Calculated properties

## CoSi in P213, Br migration by the interstitial mechanism, on the way Br takes a site of Co and pushes that atom out, under 1 bar of Br2, as if the solution stayed dilute and no compound formed
r2SCAN+rVV10 + harmonic transition-state theory on rescaled r2SCAN geometries and vibrations results
remark: not checked against measurements; the small cell strains the interstitial, raising its energy; the small cell strains the saddle, raising its energy; one saddle of the network is mostly a move of host atoms, with an assumed prefactor; an unconverged hop may be higher
base-10 logarithm of the permeability in atoms per meter per second at 100 °C: -146.3
base-10 logarithm of the permeability in atoms per meter per second at 400 °C: -73.6
base-10 logarithm of the permeability in atoms per meter per second at 800 °C: -39.9

## NiSi2 in Fm-3m, He migration by the interstitial mechanism, on the way He takes a site of Si and pushes that atom out, under 1 bar of He, as if the solution stayed dilute and no compound formed
PBEsol + harmonic transition-state theory on rescaled r2SCAN geometries and vibrations results
remark: not checked against measurements; a lower path may have been missed
base-10 logarithm of the permeability in atoms per meter per second at 100 °C: -47.9
base-10 logarithm of the permeability in atoms per meter per second at 400 °C: -19.1
base-10 logarithm of the permeability in atoms per meter per second at 800 °C: -5.7

## OsAl in Pm-3m, cubic, P diffusing interstitially, under 1 bar of P2, as if the solution stayed dilute and no compound formed
RPBE + harmonic transition-state theory on rescaled r2SCAN geometries and vibrations results
remark: not checked against measurements
base-10 logarithm of the permeability in atoms per meter per second at 100 °C: -27.9
base-10 logarithm of the permeability in atoms per meter per second at 400 °C: -7.6
base-10 logarithm of the permeability in atoms per meter per second at 800 °C: 1.9

## Al in Fm-3m, cubic, I diffusing interstitially, at rest I takes a site of Al and pushes that atom out, under 1 bar of I2, as if the solution stayed dilute and no compound formed
r2SCAN + harmonic transition-state theory results
remark: not checked against measurements; the small cell strains the interstitial, raising its energy; the small cell strains the saddle, raising its energy; one saddle of the network is mostly a move of host atoms, with an assumed prefactor; a lower path may have been missed; reaching this path from the most stable site may cost more
base-10 logarithm of the permeability in atoms per meter per second at 100 °C: -84.0
base-10 logarithm of the permeability in atoms per meter per second at 400 °C: -38.8
base-10 logarithm of the permeability in atoms per meter per second at 800 °C: -17.8